Computed values

Compound & Theory & Remark & Result \\
\hline
AlSb(110) covered by HfB2(10-11) & r2SCAN+rVV10 & - & shortest interatomic distance across the interface 2.09 Å; interfacial dipole energy 0.06 eV \\
Ta(100) covered by SiO2(001) (P41212) & r2SCAN+rVV10 & this method missed its lab check & out-of-plane static dielectric constant of the film 3.88 \\